Computed values

According to r²SCAN on HSE06 geometries, a La–Cu defect pair (La_{Al}–Cu_{i}) in corundum (Al2O3) (charge 0, spin 1/2, about C1 symmetry, nucleus: Al with 5 O at 1.81 to 1.99 Å and 1 Cu at 2.17 Å, 2.17 Å from the atom with the most spin) (remark: this charge is never the stable one) has a ²⁷Al nuclear quadrupole coupling constant (NQCC) of -12.0 MHz and a local spin population from Voronoi analysis of 0.183 electrons.
At the PBEsol on HSE06 geometries level, Al-site Cr in wurtzite AlN (P6_3mc) (charge -2, spin 5/2, about C3v symmetry, nucleus: Al with 4 N at 1.88 to 1.89 Å, 5.1 Å from the atom with the most spin) shows a ²⁷Al nuclear quadrupole coupling constant (NQCC) of -0.54 MHz and a local spin population from Voronoi analysis of 0.005 electrons.